{"formula": "monoclinic Co4CdInGe4", "sg": "C2/m", "xc": "PET-OMat-S (machine-learned potential)", "formation energy per atom [eV per atom]": -0.02}
{"formula": "orthorhombic YAuAl2", "sg": "Cmcm", "xc": "SCAN+rVV10", "remark": "doubtful: it includes the strain energy of another functional's geometry", "formation energy per atom [eV per atom]": -0.91}
{"formula": "hexagonal niobium(IV) carbide (NbC)", "sg": "P-6m2", "xc": "PBEsol", "formation energy per atom [eV per atom]": -0.21, "observed": "NbC (Fm-3m): formation enthalpy -0.7291 eV/atom (298 K)"}
{"formula": "orthorhombic CaLaIrNi", "sg": "Amm2", "xc": "r2SCAN+rVV10", "remark": "doubtful: it includes the strain energy of another functional's geometry", "formation energy per atom [eV per atom]": -0.39}
{"formula": "orthorhombic LiHfNO", "sg": "Pmmn", "xc": "PBEsol", "formation energy per atom [eV per atom]": -2.28}
{"formula": "trigonal SnCSi", "sg": "P-3m1", "xc": "r2SCAN+SOC", "formation energy per atom [eV per atom]": 0.43}
{"formula": "AgIn2AlF6", "sg": "Fm-3m", "xc": "MS2", "remark": "doubtful: it includes the strain energy of another functional's geometry", "formation energy per atom [eV per atom]": -2.10}
{"formula": "cubic ordered RuAl0.25Ga0.75", "sg": "Im-3m", "xc": "PET-OMAD-S (machine-learned potential)", "formation energy per atom [eV per atom]": -0.39}
{"formula": "trigonal TaWMo4", "sg": "P-3m1", "xc": "rSCAN", "remark": "doubtful: it includes the strain energy of another functional's geometry", "formation energy per atom [eV per atom]": -0.08}
{"formula": "monoclinic BiSb3Te6", "sg": "Cm", "xc": "LDA", "remark": "doubtful: it includes the strain energy of another functional's geometry", "formation energy per atom [eV per atom]": -0.10}
{"formula": "trigonal ordered SnHg2Se2.5Te0.5", "sg": "P3m1", "xc": "PET-OMAD-S (machine-learned potential)", "formation energy per atom [eV per atom]": -0.16}
{"formula": "CsCaCO3F", "sg": "P-6m2", "xc": "PBEsol", "formation energy per atom [eV per atom]": -2.45}